Calculated properties

perovskite bismuth indate in Pna2_1, (100) facet, 8.9 Å film / HSE06 / surface energy: 0.78 J/m2
rhombohedral La2CuSi in R3m, (11-20) facet, 6.3 Å film / r2SCAN / surface energy: 1.00 J/m2
hexagonal YNi2Ge in P6_3/mmc, (10-10) facet, 10.5 Å film / MACE-MPA-0 (machine-learned potential) / surface energy: 1.72 J/m2
YGeS in P4/nmm, (101) surface, 10.3 Å film / r2SCAN+D3(BJ) / surface energy: 1.13 J/m2
tetragonal Mn2Ga5 in P4/mbm, (100) facet, 8.7 Å film / HISS (remark: doubtful: it includes the strain energy of another functional's geometry) / surface energy: 0.78 J/m2
tetragonal GaGe2Bi in I-42d, (110) facet, 8.5 Å film / HSEsol (remark: doubtful: it includes the strain energy of another functional's geometry) / surface energy: 0.74 J/m2
monoclinic TaMo10 in C2/m, (100) facet, 16.8 Å film / PBEsol / surface energy: 3.60 J/m2
tetragonal Ga2SbS4 in I4/m, (100) facet, 7.2 Å film / rMS-RPBEl (remark: doubtful: it includes the strain energy of another functional's geometry) / surface energy: 0.03 J/m2
orthorhombic Ta5Ru6Pt in Immm, (001) facet, 6.3 Å film / PBEsol / surface energy: 3.01 J/m2
wurtzite-derived orthorhombic zinc tin nitride in Pna2_1, (100) facet, 8.8 Å film / HSE06 (remark: doubtful: it includes the strain energy of another functional's geometry) / surface energy: 1.62 J/m2
cubic tungsten dioxide in Fm-3m, (110) facet, 13.8 Å film / HSE12s (remark: doubtful: it includes the strain energy of another functional's geometry) / surface energy: 0.30 J/m2
Ir3Rh5 in P4/mmm, (110) surface, 9.5 Å film / HSE06 (remark: doubtful: it includes the strain energy of another functional's geometry) / surface energy: 2.96 J/m2
rhombohedral Mg2Zn3Se2Te3 in R3m, (11-20) facet, 6.4 Å film / HSE06 / surface energy: 0.33 J/m2
orthorhombic CdHg4SeTe4 in Imm2, (010) facet, 6.8 Å film / r2SCAN / surface energy: 0.20 J/m2
monoclinic LaPtGe3 in P2/m, (100) facet, 12.7 Å film / OFR2 (remark: doubtful: it includes the strain energy of another functional's geometry) / surface energy: 1.12 J/m2
rhombohedral FeCoPtNi in R3m, (11-20) facet, 3.9 Å film / MACE-MPA-0 (machine-learned potential) / surface energy: 2.14 J/m2
trigonal Ca2MgIn6 in P-3m1, (10-10) facet, 11.1 Å film / r2SCAN / surface energy: 0.54 J/m2
tetragonal SrRh2Zn2 in I4/mmm, (100) facet, 6.4 Å film / MACE-MPA-0 (machine-learned potential) / surface energy: 0.96 J/m2
MgScPd4Ga2 in R-3m, (10-10) surface, 6.4 Å film / PBEsol / surface energy: 1.48 J/m2
tetragonal Ir4Zn5 in I4/mmm, (110) facet, 5.6 Å film / r2SCAN / surface energy: 2.43 J/m2
monoclinic Ru5Rh in C2/m, (100) facet, 9.4 Å film / r2SCAN / surface energy: 3.17 J/m2
orthorhombic silver aluminum sulfide in Pna2_1, (100) facet, 6.6 Å film / optB88-vdW (remark: doubtful: it includes the strain energy of another functional's geometry) / surface energy: 0.46 J/m2
orthorhombic TiV2WN2 in Imm2, (100) facet, 7.9 Å film / r2SCAN / surface energy: 2.15 J/m2
hexagonal Pd5Zn in P-62m, (10-10) facet, 12.3 Å film / LDA (remark: doubtful: it includes the strain energy of another functional's geometry) / surface energy: 2.33 J/m2